DFT results

We ran DFT (PBE) on an isolated sheet of SnSe₂ (in-plane strain: +1.2%, biaxial) and found that its energy relative to the unstrained cell is 2.735 meV/atom and its mean in-plane stress, positive in tension is 0.834 N/m.